{"formula": "Ta5MoCo4", "sg": "P4/mmm, No. 123", "xc": "GGA-PBEsol", "mean atomic volume [Å3/atom]": 14}
{"formula": "ScNbPd14", "sg": "P4/mmm, No. 123", "case": "neutral palladium vacancy defect (v_Pd) (site 1 of 5), 32-atom cell", "xc": "HSE", "electronic DOS in a window of about ±0.4 eV centered on the Fermi energy [states/eV per atom]": 0.651}
{"formula": "ordered AlAs0.8Sb0.2", "sg": "Cm, No. 8", "case": "tellurium substitutional on arsenic (Te_As) (site 2 of 4), 1 in 20", "xc": "PET-OMat-S (machine-learned potential)", "ΔE_sub [eV]": 0.4}
{"formula": "NpSi", "sg": "Cmcm, No. 63", "case": "(001) surface plane, 6.8 Å film", "xc": "GGA-PBEsol", "γ_surf [J/m2]": 1.7}